Within rev-vdW-DF2//r²SCAN+rVV10, the SiF$_4$/β-Si$_3$N$_4$(0001) adsorption system, bare surface (coverage 0.67 per nm², reacted: split into SiF3 (on N and Si) and F (on Si), 1 Si-F bond opened) (remark: not checked against measurements; the surface is metastable, as it has a lower form; other products may be lower) is found to have an E$_{ads}$ for reactive adsorption from the gas phase (negative if exothermic) of -3.60 eV.